DFT results

| formula | symmetry | system | lab value | functional | result |
|---|---|---|---|---|---|
| Al2GaP3 | P3m1 | - | - | SevenNet-l3i5 (machine-learned potential) | volume 21 Å³/atom |
| Si7C6Ge | R3m | - | - | rev-vdW-DF2 | density of states within about 0.4 eV of the Fermi level 0.133 states/eV per atom |
| InAl2BAs4 | P3m1 | - | - | PBE | density 4.415 g/cm³; mean distance to the nearest neighbour 2.371 Å; lattice constant a 3.958 Å; lattice constant c 13.29 Å; mean distance from the As site to its first shell of neighbours 2.434 Å |
| Ge3Si | P-6m2 | uniaxial [0001] strain of -1.5% | - | HSEsol | calculated smallest direct gap 0.787 eV |
| Hg3SO6 | P3121 | +2.4% (0001) biaxial strain | - | PET-OMat-S+D3(BJ) (machine-learned potential) | energy relative to the unstrained cell 7.878 meV/atom; mean in-plane stress, positive in tension 3.301 GPa |
| MoSi2-type Hf2Cu | I4/mmm | -0.8% biaxial strain in the (001) plane | - | r2SCAN | density of states within about 0.2 eV of the Fermi level 0.457 states/eV per atom; mean Fermi velocity 4.079 10⁵ m/s; energy relative to the unstrained cell 1.432 meV/atom; mean in-plane stress, positive in tension -1.451 GPa |
| InAlO3 | R32 | - | - | LDA | calculated smallest direct gap 2.743 eV |
| Hf2SSe3 | - | 2D sheet | - | LDA | ionization energy 5.9 eV |
| Nb2WTaO8 | Pmmm | - | - | PBEsol | formation energy -2.5 eV/atom |
| t-ZrO2 | - | - | ZrO2 (tetragonal, P42/nmc): smallest direct gap 5.87 eV (film, nanostructure, 5 nm layers in Al2O3 nanolaminate, Al2O3 absorption subtracted, optical transmission and reflection) | PBE | calculated smallest direct gap 4.139 eV |
| Ag | R-3m | pressure: 8 GPa | - | SCC-DFTB (tight binding) | density of states within about 0.2 eV of the Fermi level 0.333 states/eV per atom; mean Fermi velocity 11.15 10⁵ m/s |
| CSi3 | P3m1 | +0.5% (0001) biaxial strain | - | r2SCAN | density of states within about 0.2 eV of the Fermi level 0.142 states/eV per atom; energy relative to the unstrained cell 0.464 meV/atom; mean in-plane stress, positive in tension 1.086 GPa |